DFT results

ordered MgGe<sub>0.5</sub>Si<sub>0.5</sub>O<sub>3</sub> (space group #9), +3.6% uniaxial strain along [010] by DFT-PBE -> reciprocal of the direction-averaged inverse hole effective mass 4.381 m₀, energy relative to the unstrained structure 4.078 meV/atom, stress along the uniaxial loading direction (positive for tension) 3.212 GPa